Computed values

We ran r2SCAN on a disordered solid solution of LuxSc1−xAg4 (x = 0.75) (I4/m) and found that its ΔH_mix is 0.9 meV atom⁻¹, its solid-solution interaction parameter W is 0.023 eV per shared site, its density is 10.36 g cm⁻³ and its relative excess volume V^E/V_Vegard is 0.0 %.
We ran r2SCAN on a disordered solid solution of Zn2V1.5P0.5O7 (C2/m) and found that its ΔH_mix is -7.8 meV atom⁻¹, its solid-solution interaction parameter W is -0.230 eV per shared site, its density is 4.20 g cm⁻³ and its relative excess volume V^E/V_Vegard is 2.2 %.
When a random alloy of Zn0.875Cu0.125WO4 (P2/c) is calculated with r2SCAN, the ΔH_mix is 2.8 meV atom⁻¹, the solid-solution interaction parameter W is 0.156 eV per shared site, the net magnetic spin moment μ_spin is 0.00 μB/atom, the density is 7.91 g cm⁻³ and the relative excess volume V^E/V_Vegard is -0.3 %.
We ran r2SCAN on a random alloy of Ta0.25Hf0.75Al3 (I4/mmm) and found that its ΔH_mix is 1.0 meV atom⁻¹, its solid-solution interaction parameter W is 0.021 eV per shared site, its density is 6.48 g cm⁻³ and its relative excess volume V^E/V_Vegard is -0.1 %.